r²SCAN run on Co2N (Pnnm) finished: density = 7.97 g/cm³, energy above competing phases = 197 meV/atom, cohesive energy = 4.56 eV/atom, states at Fermi level = 0.30 per eV per atom [lab value: density 7.66 g/cm³ (X-ray density)]
r²SCAN run on Y3NiAlS7 (P63) finished: density = 3.92 g/cm³, energy above competing phases = 4 meV/atom, cohesive energy = 5.29 eV/atom
r²SCAN+rVV10 run on CaLiN (Pnma) finished: density = 2.41 g/cm³, energy above competing phases = -41 meV/atom, cohesive energy = 3.69 eV/atom
r²SCAN+U run on NiAl2O4 (Imma) finished: density = 4.43 g/cm³, energy above competing phases = 61 meV/atom [lab value: NiAl2O4 (cubic, Fd-3m): density 4.45 g/cm³ (theoretical density)]
r²SCAN+rVV10 run on Ca4NH5 (Immm) finished: density = 2.00 g/cm³, energy above competing phases = 60 meV/atom, cohesive energy = 3.29 eV/atom
r²SCAN run on BaW2O9Se (P21) finished: density = 6.55 g/cm³, energy above competing phases = 35 meV/atom, cohesive energy = 5.71 eV/atom
r²SCAN run on Mg5SeS4 (C2/m) finished: density = 3.00 g/cm³, energy above competing phases = 10 meV/atom, cohesive energy = 3.92 eV/atom
r²SCAN run on NiMgGe (Pnma) finished: density = 5.77 g/cm³, energy above competing phases = -9 meV/atom, cohesive energy = 3.77 eV/atom, states at Fermi level = 0.39 per eV per atom